[HSE06] trigonal AcScTeO₆ (P312, no. 149), -1% uniaxial strain parallel to [0001]: volume = 14.6 Å³ per atom